DFT results

Within r²SCAN+U, FeThI5Cl in P1 is found to have a ΔHf of -1.1 eV/atom.
NaFe4Al8 in I4/mmm was studied in r²SCAN, where its ΔHf equals -0.2 eV/atom.
RbGd3N2F4 in P-3m1 was studied in r²SCAN+rVV10, where its ΔHf equals -3.0 eV/atom.
MgNi4As2 in P42/mnm was studied in r²SCAN, where its ΔHf equals -0.3 eV/atom.
double perovskite Na2LiAlH6 was studied in PBE, where its ΔHf equals -0.2 eV/atom.
Within r²SCAN, MnAg11O2 in C2/m is found to have a ΔHf of -0.4 eV/atom.
Ni9Ga7 in Pm-3m was studied in r²SCAN, where its ΔHf equals -0.3 eV/atom.
Within r²SCAN, ThTi2N4 in I-42d is found to have a ΔHf of -1.6 eV/atom.
BaCu2ThSe4 in C2/m was studied in r²SCAN+rVV10, where its ΔHf equals -1.5 eV/atom.
Within r²SCAN, RbLiCaTe2 in I-4m2 is found to have a ΔHf of -1.4 eV/atom.
Within r²SCAN+D4, GeSiF8 in I41/a is found to have a ΔHf of -3.0 eV/atom.
Sr3Rh2O5Cl2 in I4/mmm was studied in r²SCAN, where its ΔHf equals -2.0 eV/atom.